Calculated properties

cubic Ni8N (Fm-3m), no spin; PBEsol; density of states within about 0.2 eV of the Fermi level 1.578 states/eV per atom; energy relative to the ferromagnetic start 6.02 meV per Ni atom
tetragonal FeRh4AuGa2 (P4/mmm), +1.5% biaxial strain in the (001) plane; PBEsol; density of states within about 0.2 eV of the Fermi level 0.668 states/eV per atom; spin polarisation near the Fermi level -14.10 %; largest spin moment on one atom 3.108 μB; magnetocrystalline anisotropy (positive for an easy axis) 0.066 meV/atom; magnetocrystalline anisotropy per volume (positive for an easy axis) 0.764 MJ/m³; orbital moment of the most magnetic element 0.061 μB
orthorhombic Mn3Co5 (Pmm2); PBEsol; density of states within about 0.2 eV of the Fermi level 1.242 states/eV per atom; spin polarisation near the Fermi level 10.46 %; largest spin moment on one atom 0.999 μB
cubic yttrium monoselenide (Fm-3m), on the lattice of YPo; r2SCAN; density of states within about 0.2 eV of the Fermi level 0.769 states/eV per atom; mean Fermi velocity 6.058 10⁵ m/s